Calculated properties

HfIr4Zn2Ga in P4/mmm by DFT-r2SCAN => average QTAIM charge of Hf 1.85 e, average QTAIM charge of Ir -0.95 e, average QTAIM charge of Zn 0.57 e, average QTAIM charge of Ga 0.83 e